* potassium silver chloride KAgCl2 (space group P-3m1), on the lattice of RbAgCl2: DFT-r2SCAN directionally averaged hole effective mass (harmonic mean) 1.759 m_0